DFT results

With MACE-MPA-0 (machine-learned potential), we obtain for hexagonal Pd<sub>2</sub>Ni<sub>2</sub>GeSi (P-6m2) a formation energy of -0.4 eV/atom.
Calculations on trigonal GaSbO<sub>4</sub> (P3<sub>1</sub>21) with WC (remark: doubtful: it includes the strain energy of another functional's geometry) yield a formation energy of -1.4 eV/atom.
Calculations on orthorhombic ZrTiSiGe (Pmm2) with r2SCAN meta-GGA (remark: doubtful: it includes the strain energy of another functional's geometry) yield a formation energy of -0.5 eV/atom.
Calculations on VW2CN2 (Cm) with DFT (PBE) (remark: doubtful: it includes the strain energy of another functional's geometry) yield a formation energy of -0.6 eV/atom.
With r2SCAN+D3(BJ), we obtain for TaPI (P-6m2) a formation energy of -0.3 eV/atom.
With DFT (PBE), we obtain for cubic Ag<sub>8</sub>SeS<sub>3</sub> (Pm-3m) a formation energy of 0.0 eV/atom.
With DFT (PBE), we obtain for monoclinic Pd<sub>4</sub>GeSi (C2/m) a formation energy of -0.5 eV/atom.
Calculations on trigonal InGaP<sub>2</sub> (P3m1) with r2SCAN meta-GGA (remark: doubtful: it includes the strain energy of another functional's geometry) yield a formation energy of -0.4 eV/atom.
With DFT (PBE), we obtain for rhombohedral GaAlAsSb (R3m) a formation energy of -0.3 eV/atom.
Calculations on A15 Nb<sub>3</sub>Ir with optB88-vdW (remark: doubtful: it includes the strain energy of another functional's geometry) yield a formation energy of -0.4 eV/atom.
With PBE+D3(BJ), we obtain for hexagonal CoNbS<sub>4</sub> (P-6m2) a formation energy of -0.7 eV/atom.
With PET-OMat-S (machine-learned potential), we obtain for a 2D form of MoReSe<sub>4</sub> a formation energy of -0.4 eV/atom.
With rev-vdW-DF2, we obtain for NiCuO4 (Amm2) a formation energy of -0.5 eV/atom.
With DFT (PBEsol), we obtain for YAH (YAlO<sub>3</sub>) a formation energy of -3.3 eV/atom. As measured, YAlO3 (perovskite, Pnma) has a formation enthalpy of -1813.4 kJ/mol (298 K).
Calculations on CuAu-I ordered InGaAs<sub>2</sub> with PBE+D3 yield a formation energy of -0.3 eV/atom.
With DFT (PBE), we obtain for trigonal Cd<sub>2</sub>OS (P3m1) (remark: doubtful: it includes the strain energy of another functional's geometry) a formation energy of -0.7 eV/atom.